Crystal; Symmetry; Case; Functional; WF [eV]
NbNiAs; #62; (111)-oriented surface, non-spin-polarized; r²SCAN; 4.20
Sc₅Ge₂; #15; (111̄)-oriented surface; r²SCAN; 3.35
Ba₂Mg₁₅Al₂; #166; (101̄1)-oriented surface; r²SCAN; 3.28
ZrPt2Cu; P4/mmm; (211) surface; r²SCAN; 4.41